Simulation summary

1. 2H-AlN, Al-site Hf, charge -1, spin 1, about Cs symmetry, nucleus: N with 4 Al at 1.84 to 1.91 Å, 3.53 Å from the atom with the most spin: DD-PBE0 on HSE06 geometries (remark: the ground state is unsure) a_iso(¹⁴N) 26.7 MHz, axial part b of the ¹⁴N hyperfine interaction (A∥ = a_iso + 2b) 1.65 MHz, ¹⁴N nuclear quadrupole coupling constant -0.38 MHz, net spin within the atom's Voronoi cell 0.105 electrons
2. rhombohedral Bi2Te3 in R-3m, Sr on Bi's site: DD-RSH-CAM (remark: this method missed its lab check) highest stable charge q 0.00 e, minimum stable charge state -1 e
3. trigonal Al₃Pd₂ in P3̄m1, vacant Al site adjacent to a N interstitial defect, vacancy at the 1a Wyckoff position of Al: RPBE + defect scattering theory (remark: not checked against measurements; only metastable, as the same atoms are lower as a pair) average residual resistivity per at.% over crystal directions, dilute limit 38.6 μΩ cm per at.%
4. amorphous In-Ga mixed oxide with a molar In-to-Ga ratio of 1:1, O atom (bonded to 2 In and 1 Ga; 3.24 Å from the defect) at an O vacancy holding one H (charge +1; as H on metal; the missing O was bonded to 1 In and 2 Ga; nearest metals Ga at 1.6 Å, In at 2.2 Å, Ga at 2.8 Å, In at 3.4 Å and Ga at 3.6 Å): HSE06 on r2SCAN geometries (remark: such values missed their lab check; a learned potential made the glass; includes a lasting rearrangement of the glass) ¹⁷O C_Q 6.63 MHz
5. gaseous SnCl2(OEt), name: dichloro(ethoxo)tin: G0W0@ωB97X-D3(BJ)//ωB97X-D3(BJ) (remark: not checked against measurements) binding energy of occupied level 19 counted down from the HOMO, degenerate levels counted once 17.2 eV, binding energy of occupied level 20 counted down from the HOMO, degenerate levels counted once 20.8 eV, binding energy of occupied level 21 counted down from the HOMO, degenerate levels counted once 24.4 eV, binding energy of occupied level 22 counted down from the HOMO, degenerate levels counted once 24.8 eV, binding energy of occupied level 23 counted down from the HOMO, degenerate levels counted once 25.1 eV, binding energy of occupied level 24 counted down from the HOMO, degenerate levels counted once 30.6 eV
6. the reaction SiCl3* → SiCl2* + Cl* on Ru/Si-terminated CsCl-type RuSi(110) precovered with 14.4 Si per nm², 0.97 nm² cell: harmonic transition-state theory on rev-vdW-DF2 (remark: this method missed its lab check on clean surfaces' barriers) log10 of the forward rate coefficient in s⁻¹ at 200 °C 6.2, log10 of the forward rate coefficient in s⁻¹ at 300 °C 7.3, log10 of the forward rate coefficient in s⁻¹ at 400 °C 8.1
7. hexagonal WC in P6̄m2, migration of the Sn interstitial: r2SCAN (remark: not checked against measurements) migration barrier within the (001) plane 2.52 eV, solution energy at the highest saddle point, relative to bulk Sn 16.58 eV
8. decomposition of ScI₃* to ScI₂* + I* over Al/Sc-terminated Al₃Sc(111) in the presence of preadsorbed atomic hydrogen (10.3 atoms/nm²), A = 1.16 nm²: harmonic transition-state theory on rev-vdW-DF2 (remark: this method missed its lab check on clean surfaces' barriers; the barrier may be too high, as the path starts above the reactants' lowest state; the saddle has no imaginary mode on a rigid slab; may be too fast, as any rise to the separated fragments isn't counted) log10 of the forward rate coefficient in s⁻¹ at 200 °C 3.6, log10 of the forward rate coefficient in s⁻¹ at 300 °C 5.1, log10 of the forward rate coefficient in s⁻¹ at 400 °C 6.1, log10 of the reactive sticking probability at 300 °C, assuming no blocking by the layer 0.0